Calculated properties

Crystal & Space group & Method & Lattice constant a [Å] & Lattice constant b [Å] & Lattice constant c [Å] \\
\hline
ordered Ge$_{0.5}$Sn$_{0.5}$O$_{2}$ & #65 & PBEsol & 6.451 & 6.562 & 3.060 \\